{"formula": "TiOsP", "sg": "P-62m", "case": "r2SCAN structure", "xc": "DFT-PBEsol", "Sharvin conductance per unit area through the (0001) plane [×10¹⁵ S/m²]": 0.767, "Sharvin conductance per unit area through the (10-10) plane [×10¹⁵ S/m²]": 0.321, "Sharvin conductance per unit area through the (11-20) plane [×10¹⁵ S/m²]": 0.314, "Sharvin conductance per unit area through the (10-11) plane [×10¹⁵ S/m²]": 0.659}
{"formula": "Al2Pd", "sg": "#225", "xc": "r2SCAN+rVV10//rev-vdW-DF2", "remark": "counts from a falsely ferromagnetic state of an element", "formation energy per atom [eV atom⁻¹]": -0.6}